DFT results

At the PBEsol level, rhombohedral In6Sn (space group R-3, No. 148) shows an elastic stiffness c33 of 74.32 GPa, an elastic stiffness c44 of 3.63 GPa, an isotropic Poisson ratio (VRH) of 0.435, a polycrystalline longitudinal sound velocity of 2.679 km s⁻¹, a transverse sound velocity v_t of the polycrystalline aggregate of 0.911 km s⁻¹ and an elastic-constant Debye temperature T_D of 104.2 K.
At the HSE06+D3 level, monoclinic NbSe2I2 (space group C2/m, No. 12) shows a mean interlayer spacing ⟨d⟩ of 7.138 Å.
At the r2SCAN+D3(BJ) level, monoclinic PtSnS4 (space group C2/m, No. 12) shows a bulk modulus K of 46 GPa.
At the r²SCAN level, a hexagonal ScZrSnC(11-20) slab (space group P63mc, No. 186) (5.0 Å film) shows an average distance from each atom to its closest neighbor of 2.390 Å, an extent of the slab's atomic coordinates along the surface normal of 3.173 Å and a minimum nearest-neighbour distance of 2.125 Å.
According to BLYP, cubic Sr6AlGaO2 (space group Fm-3m, No. 225) (remark: doubtful: the cell and its end members may not have kept one structure) has a ΔE_mix vs. Pm-3m Sr3GaO and Pm-3m Sr3AlO of 0.001 meV/atom.
According to PBEsol, the (100) surface of CaLa2Ni2 (space group Cmmm) (8.3 Å film) (remark: doubtful: the cells may differ in a second way, such as a distortion that only some of them made, so their differences needn't come from the stated change) has a WF of 2.38 eV.
According to HSE06, a neutral V(I) center in monoclinic Ag2H2OFI (space group P21, No. 4) (28-atom cell) has a calculated ε(lowest unoccupied) − ε(highest occupied) of 0.000 eV.
At the MACE-MPA-0 (machine-learned potential) level, rhombohedral Zr6RuIn (space group R-3, No. 148) shows a lowest zone-center optical phonon frequency (negative if imaginary) of 78.24 cm⁻¹.
According to PBEsol, monoclinic CsRb2Au3SbAs (space group Cm, No. 8) has a median energy of optical excitations of 2.956 eV and a ΔE_mix vs. R-3m CsRb2Au3Sb2 and R-3m CsRb2Au3As2 of 2.643 meV/atom.
According to PBEsol, a slab cut parallel to the (10-10) plane of GdPdSb (about 8 Å thick) has a WF of 4.47 eV.
At the HSE06 level, the (110) surface of TaPd2Zn (space group P4/mmm) (6.0 Å film) (remark: doubtful: it includes the strain energy of another functional's geometry) shows a surface energy per unit area of 1.91 J m-2.
At the rSCAN level, a neutral Pt-on-Mg antisite in Mg2Pt3Si (space group R-3m) (24-atom cell) shows a density of states N(E) averaged over approximately E_F ± 0.4 eV of 0.265 states/eV per atom.
At the LDA level, a tetragonal ZnSe(100) slab (space group P42/mnm, No. 136) (10.3 Å film) shows an electron affinity of 4.08 eV. When ZnSe (cubic, F-43m) is measured, the electron affinity is 4.09 eV.
According to LDA, a tetragonal Cr3Pd2(110) slab (space group I4/mmm, No. 139) (5.9 Å film) (remark: doubtful) has a density of states N(E) averaged over approximately E_F ± 0.2 eV of 1.291 states/eV per atom, a spin polarization ratio near the Fermi energy of 27.09 % and a maximum local spin moment of 2.693 Bohr magnetons.
At the r²SCAN level, hexagonal BaTaSe3 (space group P63/mmc, No. 194) shows a density of states N(E) averaged over approximately E_F ± 0.4 eV of 0.332 states/eV per atom.
At the r²SCAN level, a tetragonal RuNi3Al4(110) slab (space group P4/mmm, No. 123) (4.2 Å film) shows a WF of 4.84 eV.